| formula | system | theory | remark | Zn 1s binding energy shift in the initial-state approximation, relative to the Zn mean in the pristine film [eV] | ΔEB(Zn 1s, initial state) with respect to the same site in the defect-free cell [eV] |
|---|---|---|---|---|---|
| non-crystalline InGaZnO4 | Zn atom (with a share of the trapped electrons; neighbours O at 2.03, 2.04 and 2.13 Å; nearest metal Ga at 2.56 Å; 1.8 Å from the defect) at an O vacancy (charge 0; the missing O was bonded to 1 In, 1 Ga and 1 Zn; nearest metals Ga at 1.7 Å, Zn at 1.8 Å, In at 2.4 Å, Zn at 3.2 Å and In at 3.4 Å) | r2SCAN meta-GGA | not checked against measurements; a learned potential made the glass; with the core hole its sign may differ | 0.57 | 0.67 |